Crystal & Symmetry & Case & Method & Remark & Result \\
\hline
RbMgIrCl6 & P312 & neutral Rb self-interstitial (Rb_i), 27-atom cell & DFT-LDA & - & cell spin magnetic moment 1.001 μB; max. atomic spin moment m_s 0.201 μB \\
Ca2FeIr4Ge3 & P-4m2 & neutral Ge interstitial, 30-atom cell & DFT (r2SCAN) & not the ground state & electronic DOS in a window of about ±0.4 eV centered on the Fermi energy 0.436 states/eV per atom; electron spin polarization in an energy window around E_F -14.25 %; cell spin magnetic moment 9.295 μB; max. atomic spin moment m_s 3.224 μB \\
AmCl3 & P6_3/m & (0001) slab, 8.2 Å film & HSE03 & - & net magnetic moment μ 1.50 Bohr magnetons per atom \\
Na2CaSnBr6 & R3 & substitutional Hg impurity at the Na site (Hg_Na) (site 2 of 2), 1 in 6 & PBEsol+D3(BJ) & - & cell spin magnetic moment 1 μB; max. atomic spin moment m_s 0.429 μB \\
RuO3 & P6322 & Cl substituting for O, 1 in 18 & hybrid DFT (HSE06) & doubtful: it includes the strain energy of another functional's geometry & substitution energy E_sub 0.65 eV \\
Mg2Pd2In3 & C2/m & (100) slab, 13.7 Å film & MS1 & - & calculated band gap 0.00 eV \\
KCdFCl2 & P21/m & - & HSEsol & - & calculated band gap 5.20 eV \\
TiAuCu2 & Fm-3m & - & DFT-LDA & doubtful: it includes the strain energy of another functional's geometry & mixing energy relative to AuCu and TiCu in the P4/mmm structure -172.6 meV atom⁻¹ \\